Calculated properties

crystal & symmetry & system & method & remark & result \\
\hline
Co2Al5 & P63/mmc & Pt substituting for Co (12-fold site), 1 in 8 & r2SCAN & - & lattice constant a 7.665 Å; lattice constant c 7.578 Å; mean distance from the doped site to its 12 nearest neighbours 2.687 Å; change in volume per atom 2.106 % \\
Cd3ZnSe2Te2 & R3m & neutral Cd vacancy (next to 3 Se and 1 Te), 32-atom cell, from the pure elements & PBEsol & - & formation energy 2.87 eV \\
(100)-oriented Y$_2$Ni$_2$Ga surface & Immm & 8.3 Å thin film & r2SCAN-L & - & density of states within about 0.2 eV of the Fermi level 0.825 states/eV per atom \\
Ca$_4$Al$_3$GaO$_{10}$ & Cm & - & MACE-MPA-0+D3(BJ) (machine-learned potential) & - & formation energy -3.12 eV/atom \\
V$_{18}$CuNi$_2$P$_3$ & P3 & - & r2SCAN & - & density of states within about 0.4 eV of the Fermi level 1.036 states/eV per atom; energy of mixing from V6NiP and V6CuP in the P3 structure -0.864 meV/atom \\
Hf5CN4 & I4/mmm & - & PBEsol & - & density of states within about 0.2 eV of the Fermi level 0.270 states/eV per atom; shear modulus (Hill average) 179.0 GPa; Young's modulus (Hill average) 442.0 GPa; elastic constant C11 505.4 GPa; elastic constant C12 216.2 GPa; elastic constant C13 113.9 GPa \\
L12 PtCu$_3$ & - & Be atom occupying a Cu lattice site (Be$_\text{Cu}$), 1 of 24 replaced & r2SCAN+SOC & doubtful: it includes the strain energy of another functional's geometry & substitution energy -0.65 eV \\
Hf$_3$ZrC$_2$S$_2$ & P3m1 & - & r2SCAN & - & lattice constant a 3.386 Å; lattice constant c 12.05 Å \\
Sr2Ca2SbBiO & I4mm & (100) surface, 4.8 Å film & HISS+SOC & - & electron affinity 2.31 eV \\
InGa$_5$Te$_4$S$_2$ & Cm & 2D slab, layer count 2 & HISS & - & theoretical band gap 2.21 eV \\
Cs2TaClBr5 & I4mm & S substituting for Cl, 1 in 4 & HSE06 & - & density of states within about 0.4 eV of the Fermi level 0.377 states/eV per atom \\
cobalt distannide & I4/mcm & - & SOGGA11 & - & density of states within about 0.4 eV of the Fermi level 0.545 states/eV per atom \\
Ta$_2$Ru$_3$Co$_3$ & P4mm & Pt atom occupying a Co lattice site (Pt$_\text{Co}$) (next to 4 Co, 4 Ru and 4 Ta), 1 of 12 replaced & r2SCAN+rVV10 & - & density of states within about 0.4 eV of the Fermi level 0.961 states/eV per atom \\
Ni5PdAgBi & Amm2 & - & HSE06 & doubtful: the cell isn't fully relaxed & theoretical band gap 0.00 eV \\
Cu$_3$SbTe$_3$S & Cm & - & PET-OMat-S (machine-learned potential) & - & volume 26.1 Å³/atom \\
(100)-oriented SrAuP surface & I$\bar{4}$m2 & 4.3 Å thin film & r2SCAN & - & surface energy 0.92 J/m2 \\
(001)-oriented SrP$_2$ surface & P2$_1$/c & 8.9 Å thin film & HSE06 & doubtful: it includes the strain energy of another functional's geometry & surface energy 0.67 J/m2 \\
Fe2Pt2PdNi3 & P4mm & Li substituting for Ni (next to 4 Fe, 6 Ni and 2 Pd), 1 in 12 & r2SCAN+rVV10 & doubtful: it includes the strain energy of another functional's geometry & substitution energy 0.30 eV \\
ScWO$_4$ & Cmmm & - & TM & - & density of states within about 0.2 eV of the Fermi level 0.332 states/eV per atom \\
(010)-oriented YPtAg surface & Cmcm & 9.5 Å thin film & HSE06 & - & work function 2.66 eV \\
TiPt4Se5Te5 & P3m1 & neutral Te vacancy (site 3 of 5), 45-atom cell, from the pure elements & SevenNet-l3i5 (machine-learned potential) & doubtful: it includes the strain energy of another functional's geometry & formation energy 0.83 eV \\
Y$_4$GeBiSe$_2$ & P2/m & - & vdW-DF3-opt2 & - & density of states within about 0.4 eV of the Fermi level 0.291 states/eV per atom \\
(100)-oriented AgHg$_2$AlSe$_4$ surface & I$\bar{4}$2m & 12.0 Å thin film & HSE06 & - & ionization energy 6.56 eV \\
W$_2$MoS$_6$ & P1 & Cl atom occupying a S lattice site (Cl$_\text{S}$) (site 5 of 6), 1 of 24 replaced & rVV10 & - & substitution energy 1.18 eV \\